Crystal	Space group	Method	Strongest infrared line [cm⁻¹]	Strength of the strongest infrared line [km/mol per formula unit]	Strength per volume of all the infrared lines [km/mol per Å³]	Share of the strongest infrared line in the strength of all [%]	Highest vibration at Γ, without the longitudinal shift [cm⁻¹]
Na<sub>3</sub>BSe<sub>3</sub>	P6<sub>3</sub>/m, hexagonal	r²SCAN	698	1038	9.58	60	698